{"formula": "Cs₂PbSn₂Te₄", "sg": "C2/m", "xc": "HSE06", "mean interatomic distance between tin and its 5 nearest neighbouring atoms [Å]": 3.103}